First-principles data

1. amorphous Al2O3 with 7.2 OH/nm², reaction O-H* + Mo(NtBu)2(NMe2)2 → O-Mo(NtBu)2(NMe2)* + HNMe2 (Mo(NtBu)2(NMe2)2 = bis(tert-butylimido)bis(dimethylamido)molybdenum) at a full inhibitor layer of bis(dimethylamino)dimethylsilane (bound by SiMe2(NMe2)2 + H* → SiC4H12N* + C2H7N; 1.8 per nm²), less one molecule per cell,, 1.11 nm² cell: rev-vdW-DF2//r2SCAN+rVV10 (remark: not checked against measurements; one patch of a glass that a learned potential made; the slab has a lower form; the top may be a constrained point on the way into the layer) ETS relative to the separated reactants -0.31 eV, change in transition-state energy on inhibition, inhibited minus uninhibited, most favourable site on each surface 0.58 eV
2. a-Si3N4 with 4.3 NH2/nm² and 4.3 NH/nm², reaction N-H* + Ru(EtCp)2 → N-Ru(EtCp)* + EtCpH (Ru(EtCp)2 = bis(ethylcyclopentadienyl)ruthenium) at a full inhibitor layer of HCOOH (bound by HCOOH + NH2* → CHO2* + NH3; 4.3 per nm²), less one molecule per cell,, 1.16 nm² cell: ωB97M-V//r2SCAN+rVV10 (remark: not checked against measurements; an unconfirmed saddle; its edge-sharing tetrahedra may be unusually reactive; one patch of a glass that a learned potential made; the slab has a lower form) ETS relative to the separated reactants 2.18 eV, change in transition-state energy on inhibition, inhibited minus uninhibited, most favourable site on each surface 0.19 eV
3. bare Ru(0001) slab, reaction Ru(tmm)(CO)3 → Ru(tmm)(CO)2* + CO* (Ru(tmm)(CO)3 = tricarbonyl(trimethylenemethane)ruthenium) at a full inhibitor layer of (dimethylamino)trimethylsilane (bound by SiMe3(NMe2) → SiC5H14N* + ½ H2; 1.9 per nm²), 1.57 nm² cell: r2SCAN+rVV10 (remark: not checked against measurements; the inhibitors move aside, over an unknown barrier; the top may be a constrained point on the way into the layer) ETS relative to the separated reactants 0.61 eV, change in transition-state energy on inhibition, inhibited minus uninhibited, most favourable site on each surface 4.55 eV
4. amorphous Ta2O5 with 4.7 OH per nm², reaction Ru(acac)2(CO)2 → Ru(acac)(CO)2* + acac* (Ru(acac)2(CO)2 = bis(acetylacetonato)dicarbonylruthenium), 1.27 nm² cell: ωB97M-V//r2SCAN+rVV10 (remark: r2SCAN+rVV10 missed its lab check on barriers; from a constrained structure, not a true saddle; one patch of a glass that a learned potential made; the slab has a lower form) ETS relative to the separated reactants 0.43 eV
5. bare TiN(100), reaction Mo(cht)(CO)3 → C10H7MoO3* + H* (by C-H scission, on the surface's metal atoms; Mo(cht)(CO)3 = tricarbonyl(cycloheptatriene)molybdenum), 1.16 nm² cell: r2SCAN+rVV10 (remark: this method missed its lab check on barriers) ETS relative to the separated reactants -0.71 eV
6. amorphous As2Se3, reaction As-As + H2O → As-OH + H-As of one molecule with one As-As bond, lowest found in a search over such bonds: r2SCAN on r2SCAN+rVV10 geometries (remark: barely checked against measurements; a learned potential made the glass; probably about 0.2 eV too low, to judge by coupled cluster on molecules; a higher saddle may lie on the way) energy of the activated complex relative to the free gas and the bare glass 1.08 eV
7. bare Mo(110) slab, reaction MoO2Cl2 → MoOCl2* + O* at a full inhibitor layer of acetylacetone (enol) (bound by Hacac → C5H7O2* + ½ H2; 3.3 per nm²), 1.54 nm² cell: r2SCAN+rVV10 (remark: not checked against measurements; from a constrained structure, not a true saddle; the inhibitors move aside, over an unknown barrier; the top may be a constrained point on the way into the layer) ETS relative to the separated reactants -0.49 eV, change in transition-state energy on inhibition, inhibited minus uninhibited, most favourable site on each surface 4.67 eV
8. amorphous SiO2 with 4.1 OH per nm², reaction O-H* + RuO4 → O-RuO3(OH)* at a full inhibitor layer of CF3COOH (bound by CF3COOH + OH* → C2O2F3* + H2O; 3.4 per nm²), less one molecule per cell,, 1.45 nm² cell: optB88-vdW//r2SCAN+rVV10 (remark: not checked against measurements; one patch of a glass that a learned potential made; the slab has a lower form) ETS relative to the separated reactants 0.72 eV, Ea from the adsorbed state 1.24 eV, change in transition-state energy on inhibition, inhibited minus uninhibited, most favourable site on each surface 0.18 eV, ΔE, separated reactants → adsorbed products 0.57 eV
9. bare WC(0001), ending in W, reaction Ru(EtCp)2 → C14H17Ru* + H* (by C-H scission; Ru(EtCp)2 = bis(ethylcyclopentadienyl)ruthenium) at a full inhibitor layer of aniline (bound by aniline → C6H6N* + ½ H2; 3.4 per nm²), 0.88 nm² cell: optB88-vdW//r2SCAN+rVV10 (remark: not checked against measurements; an unconfirmed saddle; other bonds change too) ETS relative to the separated reactants 0.54 eV, change in transition-state energy on inhibition, inhibited minus uninhibited, most favourable site on each surface 2.93 eV
10. bare Cu(111) slab, reaction Hf(NMe2)4 → C8H23HfN4* + H* (by C-H scission; Hf(NMe2)4 = tetrakis(dimethylamido)hafnium) at a full inhibitor layer of trichloro(propyl)silane (bound by Si(nPr)Cl3 → SiC3H7Cl2* + Cl*; 2.0 per nm²), 1.48 nm² cell: rev-vdW-DF2//r2SCAN+rVV10 (remark: not checked against measurements; an unconfirmed saddle; the inhibitors move aside, over an unknown barrier) ETS relative to the separated reactants -0.25 eV, Ea from the adsorbed state 0.39 eV
11. bare W(110), reaction MoO2Cl2 → MoO2Cl* + Cl* at a full inhibitor layer of aniline (bound by aniline → C6H6N* + ½ H2; 2.0 per nm²), less one molecule per cell,, 1.48 nm² cell: r2SCAN+rVV10 (remark: not checked against measurements; an unconfirmed saddle) ETS relative to the separated reactants -5.37 eV
12. amorphous hydrogenated silicon carbonitride (a-SiCN:H) containing 39 at.% hydrogen (Si36N22C28H54 model), reaction Si-N + NH3 → Si-NH2 + H-N of one molecule with one Si-N bond, at one 1.77 Å bond picked as typical, with the attacked Si bonded to 1 N and 3 C, and the leaving N to 3 Si at angles of 113° and 119° to the bond: r2SCAN on r2SCAN+rVV10 geometries (remark: barely checked against measurements; the glass is a bond-switching model; probably about 0.2 eV too low, to judge by coupled cluster on molecules) energy of the activated complex relative to the free gas and the bare glass 2.07 eV, activation energy relative to the molecule's lowest-energy state next to the bond 2.32 eV
13. amorphous HfO2 with 6.7 OH/nm², reaction TiCl4 → TiCl3* + Cl*, 1.19 nm² cell: HSE06-D3(BJ)//r2SCAN+rVV10 (remark: r2SCAN+rVV10 missed its lab check on barriers; a lower path may exist; a proton moves first, over the path's highest saddle; one patch of a glass that a learned potential made; other bonds change too) transition-state energy (relative to the separated reactants, after a proton's move) -1.88 eV
14. OH/H-terminated Si(100)-(2×1) (one of each per dimer, all OH on the same side of the dimer row), reaction O-[C3H9Si]* + MoO2Cl2 → O-MoOCl2(O[C3H9Si])* at a full inhibitor layer of (dimethylamino)trimethylsilane (bound by SiMe3(NMe2) + H* → SiC3H9* + C2H7N; 3.4 per nm²), less one molecule per cell,, 1.18 nm² cell: r2SCAN+rVV10 (remark: not checked against measurements) ETS relative to the separated reactants 0.76 eV, Ea from the adsorbed state 1.58 eV, ΔE, separated reactants → adsorbed products -0.64 eV
15. porous OSG (SiCOH) network of composition Si27C18O45H54 with three Si atoms for every two methyl groups, reaction Si-CH3 + HCl → Si-Cl + CH4 of one molecule with one Si-CH3 bond, at one 1.83 Å bond picked as typical, with the attacked Si bonded to 3 O and 1 C, and the leaving C to 3 H and 1 Si at angles of 110°, 110° and 112° to the bond: r2SCAN on r2SCAN+rVV10 geometries (remark: barely checked against measurements; the glass is a bond-switching model; probably about 0.2 eV too low, to judge by coupled cluster on molecules) energy of the activated complex relative to the free gas and the bare glass 1.83 eV, activation energy relative to the molecule's lowest-energy state next to the bond 2.04 eV
16. amorphous hydrogenated silicon carbonitride (a-SiCN:H) containing 21 at.% hydrogen (Si46N32C26H28 model), reaction Si-N + NH3 → Si-NH2 + H-N of one molecule with one Si-N bond, mean over 3 typical bonds: rev-vdW-DF2 on r2SCAN+rVV10 geometries (remark: barely checked against measurements; the glass is a bond-switching model; this glass's gap and easiest reactions may be those of defects; probably about 0.2 eV too low, to judge by coupled cluster on molecules; many such bonds gave no path; at some sites the attacked bond doesn't fully break; at some sites the search may have missed a lower form; at some sites a higher saddle may lie on the way) energy of the activated complex relative to the free gas and the bare glass 2.64 eV
17. amorphous TiO2 with 4.1 OH/nm², reaction MoCl5 → MoCl4* + Cl* at a full inhibitor layer of 3-hexyne (bound by hexyne + H* → C6H11*; 2.7 per nm²), 1.46 nm² cell: HSE06-D3(BJ)//r2SCAN+rVV10 (remark: not checked against measurements; from a constrained structure, not a true saddle; its electronic state is in doubt; one patch of a glass that a learned potential made) ETS relative to the separated reactants -0.09 eV, Ea from the adsorbed state 1.21 eV, change in transition-state energy on inhibition, inhibited minus uninhibited, most favourable site on each surface 1.48 eV
18. amorphous InGaZnO4 with 6.9 OH per nm², reaction O-H* + Ru(tmm)(CO)3 → O-Ru(CO)3(tmm·H)* (Ru(tmm)(CO)3 = tricarbonyl(trimethylenemethane)ruthenium) at a full inhibitor layer of butanethiol (bound by BuSH + OH* → C4H9S* + H2O; 5.2 per nm²), 1.16 nm² cell: HSE06-D3(BJ)//r2SCAN+rVV10 (remark: not checked against measurements; from a constrained structure, not a true saddle; one patch of a glass that a learned potential made; the slab has a lower form) ETS relative to the separated reactants 4.72 eV, Ea from the adsorbed state 5.25 eV, change in transition-state energy on inhibition, inhibited minus uninhibited, most favourable site on each surface 4.38 eV
19. bare Pt(111) slab, reaction MoO2Cl2 → MoO2Cl* + Cl* at a full inhibitor layer of (dimethylamino)trimethylsilane (bound by SiMe3(NMe2) → SiC5H14N* + ½ H2; 1.8 per nm²), 1.67 nm² cell: rev-vdW-DF2//r2SCAN+rVV10 (remark: not checked against measurements) ETS relative to the separated reactants -0.67 eV, change in transition-state energy on inhibition, inhibited minus uninhibited, most favourable site on each surface 0.43 eV, ΔE, separated reactants → adsorbed products -0.79 eV